Relaxed structures from a DFT study of the gas-phase protolysis YCl3 + CH3CH(CH3)OH → Y(CH3CH(CH3)O)Cl2 + HCl

They can include metastable forms and fragments. Learned potentials proposed many of the starting structures.

A free molecule (3 C, 2 Cl, 7 H, 1 O and 1 Y atoms, singlet), relaxed in ωB97X-D3(BJ):
14
pbc="F F F"
Y 0.187 0.907 2.622
C 0.975 0.265 -1.389
H 0.843 0.038 -2.459
H 1.695 -0.457 -0.969
H 1.401 1.277 -1.302
C -0.353 0.178 -0.644
H -1.055 0.91 -1.085
C -0.974 -1.213 -0.729
H -1.928 -1.245 -0.18
H -0.294 -1.961 -0.289
H -1.17 -1.494 -1.776
O -0.158 0.53 0.71
Cl -0.08 3.223 3.429
Cl 0.911 -0.96 4.061

The reactants' complex (3 C, 3 Cl, 8 H, 1 O and 1 Y atoms, singlet), relaxed in ωB97X-D3(BJ):
16
pbc="F F F"
Y -1.901 0.897 1.215
Cl -0.892 2.447 2.837
Cl -3.406 -0.869 2.04
Cl -2.381 1.775 -1.038
C 0.536 -1.077 -1.48
H -0.268 -0.472 -1.929
H 1.435 -0.987 -2.107
H 0.23 -2.136 -1.483
C 0.838 -0.593 -0.073
H 1.62 -1.212 0.397
C 1.22 0.873 0.004
H 1.357 1.197 1.048
H 0.455 1.505 -0.481
H 2.164 1.045 -0.533
O -0.356 -0.737 0.764
H -0.652 -1.656 0.818
